## nickel monoaluminide (Pm3̄m, cubic), Cl at an interstitial site, ground-state configuration, Cl adjacent to 2 Ni and 2 Al, for HCl reacting to give dissolved Cl and free H₂
RPBE on rescaled r2SCAN geometries results
remark: not checked against measurements; the small cell strains the interstitial, raising its energy
heat of solution without zero-point correction: 6.38 eV
solution energy including r2SCAN zero-point energy: 6.40 eV

## Si vacancy near the HfO₂/Si(001) interface, in Si, 4.6 Å from interface 1 (upper Si(001) face in contact with HfO₂), site coordinated by 4 Si
HSE06 results
remark: one site in one model; the defect moves or rebonds away from this site
net spin magnetic moment in charge state -1: 1 Bohr magnetons
closest Si–Si distance across the vacancy at charge -1: 2.41 Å
Hirshfeld spin on the main spin-bearing atom, Si, q = -1: 0.41 Bohr magnetons

## elemental rhodium (Fm3̄m, cubic), Ar solute substituting for Rh at the 60° dislocation with Burgers vector 1/2⟨110⟩, slip vector 1/2⟨110⟩ on (111), line sense along ⟨110⟩, one defect per 8.0 Å of dislocation length
PBEsol results
dNN(Ar) at the dislocation core: 2.61 Å
Loewdin partial charge of the argon atom at the dislocation core: 0.29 e
distance of the lowest-energy site from the dislocation core centre: 3.1 Å
excess Voronoi volume of the lowest-energy site, evaluated in the undecorated dislocation core: 7.3 %

## amorphous InGaZnO4 (cooled at 270 K/ps), O atom (bonded to 1 In and 2 Ga at 1.83 to 2.30 Å), defect-free, quenched sample 2
LAK on r2SCAN geometries results
remark: such values missed their lab check; a learned potential made the glass
¹⁷O quadrupole coupling constant (C_Q): 5.52 MHz

## hydrogen-covered germanium (110) surface, neutral B atom on Ge's site, lateral cell area of 1.36 nm²
r2SCAN+rVV10 results
average length of the bonds to the host lattice formed by boron in the topmost atomic plane: 2.10 Å
mean B–host bond length with B one atomic layer below the topmost layer: 2.12 Å
average B–host bond length for B in the third atomic layer: 2.14 Å
mean length of the B atom's bonds to the host (in the fourth atomic layer): 2.14 Å
average B–host bond length for B in the sixth atomic layer: 2.15 Å
mean length of the B atom's bonds to the host (in the top atomic layer, without that site's H): 2.06 Å

## amorphous Ga₂O₃, O atom (bonded to 3 Ga; 3.98 Å from the defect) at an O vacancy (charge +2; the missing O was bonded to 3 Ga; nearest metals Ga at 2.6 Å, Ga at 2.8 Å, Ga at 2.8 Å, Ga at 3.0 Å and Ga at 3.2 Å)
LAK on r2SCAN geometries results
remark: such values missed their lab check; a learned potential made the glass
¹⁷O quadrupole coupling constant (C_Q): 5.55 MHz

## an interstitial N2 molecule in amorphous Ga-Zn oxide (Ga:Zn = 1:1), at a site beside a void where it rests at charge 0 as an N2 molecule, with N bonded to no metal, and N bonded to no metal, Fermi level at the conduction band minimum, against N2 gas
DD-PBE0 results
remark: a learned potential made the glass; not checked against measurements; without dispersion; one site in one model
formation energy at charge 0: 0.91 eV

## gas-phase dissociative electron attachment e⁻ + SiMeF3 → SiMeF2⁻ + F
r2SCAN-D4//ωB97X-D3(BJ) results
remark: not checked against measurements
thermodynamic threshold (T = 0 K): 5.51 eV

## one Ti adatom on unsupported graphene with a tri-vacancy
HSE06+rVV10 on r2SCAN+rVV10 geometries results
remark: the same calculation in r2SCAN+rVV10 missed its lab check
depth of the deepest binding site below the free-atom energy (positive if bound): 7.98 eV
energy change from an adatom on the pristine sheet to the most stable site: -6.63 eV

## NH₂/NH-terminated β-Si₃N₄(0001) (6.0 NH₂ nm⁻², 6.0 NH nm⁻²), band of the rock of CH3 bonded to N (mixed with the antisymmetric Hf-N stretch of N bonded to two C and Hf; the 3rd highest in wavenumber of 3 such; 2 modes per cell) at the reacting site after the step N-H* + Hf(NMe2)4 → N-Hf(NMe2)3* + HNMe2, A_cell = 1.5 nm²
r2SCAN+rVV10 results
remark: not checked against measurements; the product may have lower forms
IR band intensity per simulation cell (electric field along the surface normal): 11 km/mol

## HfO2/SiO2 on Si(001) (model 2), O atom (bonded to 2 Si at 1.62 to 1.70 Å with an angle of 129°; 3.3 Å from the defect's centre; 1.1 Å into the amorphous SiO2 from the Si/SiO2 interface at the channel's lower face) at a Si dangling bond (backed by three Si) (charge -1; 0.3 Å into the Si from the Si/SiO2 interface at the channel's lower face) in a stack
PBEsol ΔSCF on HSE06 geometries results
remark: atoms' shifts narrowly missed their lab check; one small model of the interface
O 1s binding energy shift with respect to the same atom without the defect: -0.48 eV
O 1s core-level shift in the initial-state approximation, with respect to the same atom in the absence of the defect: -0.48 eV
O 1s ΔBE, final-state part (with defect minus without, same atom): 0.00 eV

## magnesium monoxide, Cd atom occupying a Mg lattice site, charge-state-specific ground-state geometry
HSE06 results
remark: not checked against measurements
V_rel (q = 0): 8.9 Å^3
biaxial strain coefficient of the formation energy, (001) plane, tensile strain positive, charge state q = 0: -126 meV/%
∂E_form/∂ε for [110] uniaxial loading with free lateral relaxation, tensile strain positive, charge 0: -60 meV/%